CuIn in I4/m, (100) face, 14.1 Å film by r²SCAN -> E_surf 0.89 J m⁻²
Ti₂TaSn in P4/mmm, (110) face, 7.2 Å film by WC (remark: doubtful: it includes the strain energy of another functional's geometry) -> E_surf 1.82 J m⁻²
Hf3Si2 in P4/mbm, (101) surface, 9.6 Å film by PBEsol -> E_surf 2.56 J m⁻²
CdHgSSe in P3m1, (11-20) face, 10.6 Å film by PET-OMat-S+D3(BJ) (machine-learned potential) -> E_surf 0.36 J m⁻²